a Ga dangling bond (backed by two As and one O) near the interface of Al2O3 on cation-terminated In0.5Ga0.5As(001), 0.5 Å into the In0.5Ga0.5As from interface 1, the upper cation-terminated (001) face of In0.5Ga0.5As against Al2O3, total charge 0, reaction: among the atoms of Ga• + HCl, a step that breaks As-In, In-O, O-Al and Cl-H and forms In-O, In-Cl, Ga-H and Al-O / LC-ωPBE (remark: one path at one site in one model; not checked against measurements) / energy of the reaction-path end point relative to the neutral dangling bond and HCl at infinite separation: -0.83 eV
a Si dangling bond (backed by two Si and one O) near the interface of HfSiO4 on Si(001), 0.7 Å into the Si from interface 1, the upper (001) face of Si against HfSiO4, total charge 0, reaction: among the atoms of Si• + HCl, a step that breaks O-Hf and O-H and forms Si-H and Si-Cl / r²SCAN (remark: one path at one site in one model; not checked against measurements) / energy of the reaction-path end point relative to the neutral dangling bond and HCl at infinite separation: -0.24 eV
Si•(O₂Si) dangling bond near the Si(111)/SiO2 boundary, 1.4 Å into the amorphous SiO2 from interface 1, total charge 0, reaction: Si• + HCl → Si-Cl + H / r2SCAN+rVV10 (remark: one path at one site in one model; the released atom ends up bonded, not free; not checked against measurements) / energy of the reaction-path end point relative to the neutral dangling bond and HCl at infinite separation: -1.28 eV